Zr₂NiZnB₂ (space group Amm2) | r²SCAN | shear modulus: 92 GPa | Young's modulus: 234 GPa